LaPb2 [P6/mmm]; r2SCAN; average volume per atom: 31.8 Å^3/atom
Al2InN3 [Immm, no. 71]; PBEsol; calculated bandgap energy: 2.48 eV
Pd3Ru3GeSi2 [P-6]; PBE (remark: doubtful: it includes the strain energy of another functional's geometry); formation energy from the elements: -0.32 eV per atom
TiSi5C6 [P3m1, no. 156]; PET-OMAD-S (machine-learned potential); average volume per atom: 10.8 Å^3/atom
ordered In0.125Ga0.875P [P3m1, no. 156], +1% (0001) biaxial strain; HSE06@PBE; calculated bandgap energy: 1.61 eV
HfW2TiO8 [P2/m, no. 10]; PW91 (remark: doubtful: it includes the strain energy of another functional's geometry); formation energy from the elements: -2.55 eV per atom
CaNiF5 [C2/c, no. 15]; PBE+U; average volume per atom: 14.3 Å^3/atom
BiBr [C2/m, no. 12]; r²SCAN+D3(BJ); calculated bandgap energy: 0.87 eV